Crystal, Space group, Theory, Electron effective mass along the b axis [m0]
monoclinic Na₂MnF₅, P2₁/c, r²SCAN+U, 17